DFT results

tetragonal Fr2MoOI5 (#107), -1.5% uniaxial deformation along [110]; r²SCAN (remark: not the ground state; without LO-TO splitting); highest-frequency Γ mode without LO–TO splitting 983 cm⁻¹
cubic CrFeCoPb (#216); PET-OMat-S (machine-learned potential) (remark: without LO-TO splitting); highest-frequency Γ mode without LO–TO splitting 214 cm⁻¹
orthorhombic TlInZnSiTe4 (#23), +1% uniaxial deformation along [100]; r²SCAN (remark: without LO-TO splitting); highest-frequency Γ mode without LO–TO splitting 345 cm⁻¹
rhombohedral TiSnPtS6 (#146), +2.4% (0001) biaxial strain; HSE06+D3(BJ) (remark: without LO-TO splitting); highest-frequency Γ mode without LO–TO splitting 334 cm⁻¹
rhombohedral Cd7Se5Te2 (#160); PET-OMat-S+D3(BJ) (machine-learned potential) (remark: without LO-TO splitting); highest-frequency Γ mode without LO–TO splitting 193 cm⁻¹
cubic Hf3Sn (#221); HSE06 (remark: without LO-TO splitting); highest-frequency Γ mode without LO–TO splitting 153 cm⁻¹
rhombohedral Sr4N2ClI (#166); PBEsol (remark: without LO-TO splitting); highest-frequency Γ mode without LO–TO splitting 426 cm⁻¹
Ba2GaNbO6 (Fm-3m); r²SCAN (remark: without LO-TO splitting); highest-frequency Γ mode without LO–TO splitting 769 cm⁻¹
CsMgInBr2Cl4 (C2); PBEsol (remark: without LO-TO splitting); highest-frequency Γ mode without LO–TO splitting 299 cm⁻¹
Rh2CuIn3 (Cmmm); PBEsol (remark: without LO-TO splitting); highest-frequency Γ mode without LO–TO splitting 201 cm⁻¹
trigonal Hf2TiSSe5 (#156); r2SCAN+D3(BJ) (remark: without LO-TO splitting); highest-frequency Γ mode without LO–TO splitting 317 cm⁻¹
monoclinic RbAuSeTe2 (#15); r²SCAN (remark: without LO-TO splitting); highest-frequency Γ mode without LO–TO splitting 189 cm⁻¹